DFT results

Task: estimate the r²SCAN result for spinel MgO4Ti2 (-2.4% (001) biaxial strain, out-of-plane dimension fixed).
Answer: near-Fermi-level density of states (DOS, window half-width ≈ 0.4 eV) 0.541 states/eV per atom, strain energy per atom 17.34 meV atom⁻¹ and direction-averaged in-plane stress σ_ip (positive for tension) -10.71 GPa